Calculated properties

When La4NiIn3 in Pmm2 is calculated with HSE06 (remark: without LO-TO splitting), the highest-frequency Γ mode without LO–TO splitting is 155 cm⁻¹.